Simulation summary

TiV2Ir(110) surface (space group Ama2) (7.8 Å film) was studied in r2SCAN, where its work function Φ equals 4.07 eV.
The (100) surface of NbRu3 (space group I4/mmm) (7.7 Å film) was studied in LDA, where its work function Φ equals 4.73 eV.
Ta4NbW(110) surface (space group P4/mmm) (4.6 Å film) was studied in r2SCAN, where its work function Φ equals 4.65 eV.
The (001) surface of SrIrO4 (space group C2/c) (5.1 Å film) was studied in r2SCAN, where its work function Φ equals 5.03 eV.
The (110) surface of Sc2ZrZn (space group P4/mmm) (6.8 Å film) was studied in HSE06, where its work function Φ equals 3.40 eV.
CrGeO4(110) surface (space group I41md) (8.8 Å film) was studied in PBEsol, where its work function Φ equals 6.48 eV.
Within PBEsol, a (110)-oriented slab of Sc3AuAl2 (about 10 Å thick, with Ga for the outermost Al) is found to have a work function Φ of 3.90 eV.
Within r2SCAN+SOC, Hf4C2AsSe(11-20) surface (space group P-6m2) (5.1 Å film) is found to have a work function Φ of 3.75 eV.
Co4PtNi3(11-20) surface (space group R3m) (6.3 Å film) was studied in PBEsol, where its work function Φ equals 4.71 eV.
Within LDA, a (100)-oriented slab of La2NBi (about 7 Å thick, with In for the outermost La) is found to have a work function Φ of 3.86 eV.
Within LDA, the (010) surface of HfTiMo2N4 (space group C2/m) (5.8 Å film) is found to have a work function Φ of 3.15 eV.
The (100) surface of VGe2 (space group I4/mmm) (9.7 Å film) was studied in optPBE-vdW, where its work function Φ equals 4.84 eV.
Within HSE06, the (100) surface of Lu2Au2In (space group P4/mbm) (7.7 Å film) is found to have a work function Φ of 3.70 eV.
Cu7Al(11-20) surface (space group R-3m) (3.9 Å film) was studied in HSE06, where its work function Φ equals 4.40 eV.
Within r2SCAN, Zn substituting for As in a sheet of AsP (1 in 16) (remark: doubtful: a missing or small moment may come from starting with too little spin, or none) is found to have a work function Φ of 5.63 eV.
Within HSE06, Nb3Ru(010) surface (space group Immm) (9.0 Å film) is found to have a work function Φ of 4.43 eV.
Ba2MgSn6(11-20) surface (space group P-3m1) (10.4 Å film) was studied in v2-sregTM, where its work function Φ equals 3.95 eV.
The (001) surface of Ta3WMo (space group C2/m) (11.1 Å film) was studied in PBEsol, where its work function Φ equals 4.15 eV.
VPd(001) surface (space group P4/nmm) (11.9 Å film) was studied in r2SCAN+D3(BJ)+SOC, where its work function Φ equals 4.82 eV.
La6RhCo2(11-20) surface (space group P-31m) (3.5 Å film) was studied in r2SCAN+rVV10, where its work function Φ equals 2.83 eV.
The (100) surface of Co2Ni8Zn (space group C2/m) (12.2 Å film) was studied in HSE06 (remark: doubtful), where its work function Φ equals 4.05 eV.
Within r2SCAN+SOC, SrAuZn2Sn(100) surface (space group I4mm) (4.4 Å film) is found to have a work function Φ of 3.25 eV.
Within optB88-vdW, a sheet of HfZrS2Te2 (space group P2/m) (3 layers) (remark: doubtful) is found to have a work function Φ of 5.18 eV.
ZrAg4(110) surface (space group I4/m) (18.5 Å film) was studied in HSE06, where its work function Φ equals 4.37 eV.